formula; case; method; remark; relative energy of the parent bulk polymorph, referenced to bulk monoclinic P21/c [meV per cation]
a free-standing (001) film of 5 cation layers cut from tetragonal (P42/nmc) HfO2; indexed on a 3.6 × 3.6 × 5.2 Å cell, bare; HSE06 on r2SCAN+rVV10 geometries; not checked against measurements; 154.7
unsupported (112) nanosheet comprising 8 cationic layers of t-ZrO₂ (P42/nmc); indexed on a 3.6 × 3.6 × 5.2 Å cell, with 4 H2O taken up on each face per 37 Å² cell; r2SCAN on r2SCAN+rVV10 geometries; not checked against measurements; 79.8